First-principles data

Task: estimate the PET-MAD-S 1.6 (machine-learned potential) result for tetragonal NbSn₂ (I4/mcm).
Answer: ΔHf -0.06 eV/atom

Q: What does DFT-PBEsol give for delafossite CuScO2 (R-3m)?
A: The Voigt–Reuss–Hill shear modulus is 45.96 GPa, the Hill-averaged Young's modulus is 125.0 GPa, the elastic stiffness c11 is 216.7 GPa, the elastic stiffness c12 is 72.22 GPa and the elastic stiffness c13 is 108.6 GPa.

Task: estimate the DFT-PBEsol result for orthorhombic ZnGaSnBi₃ (Imm2).
Answer: DOS within ~0.2 eV of EF 0.147 states/eV per atom

Q: What does MACE-MPA-0+D3(BJ) (machine-learned potential) give for rhombohedral Mg₄Zn₃O₇ (R3̄m) (-3% biaxial strain in the (0001) plane, other dimensions held)?
A: The energy relative to the unstrained structure is 23.35 meV/atom and the direction-averaged in-plane stress σip (positive for tension) is -13.73 GPa.

Q: What does PBEsol+SOC give for ThSi2-type yttrium disilicide (I4₁/amd)?
A: The DOS within ~0.2 eV of EF is 0.435 states/eV per atom.

Q: What does DFT-HSE06 give for cubic Cu₆SnMoS₈ (F4̄3m)?
A: The computed minimum direct energy gap is 1.844 eV and the directional harmonic mean hole mass ⟨1/mh*⟩⁻¹ is 0.622 m₀.

Task: estimate the PET-OMat-S (machine-learned potential) result for Co2Ga2Ge (P-3m1) (remark: without LO-TO splitting).
Answer: maximum zone-center phonon frequency (no LO-TO splitting) 278 cm-1

Q: What does DFT (LDA) give for tetragonal Au₅NiAs (P4/mmm)?
A: The mean atomic volume is 16.9 Å³/atom.

Task: estimate the DFT-PBEsol result for rhombohedral V₆C₃O (R3).
Answer: DOS within ~0.2 eV of EF 0.518 states/eV per atom

Q: What does DFT-PBEsol give for monoclinic ZnSi₂O₅ (C2/c)?
A: The ΔHf is -2.39 eV/atom.

Q: What does DFT-r2SCAN give for orthorhombic WTa (Cmm2)?
A: The computed bandgap energy is 0.00 eV.

Q: What does DFT-r2SCAN give for SrCu3 (R-3m)?
A: The ΔHf is -0.06 eV/atom.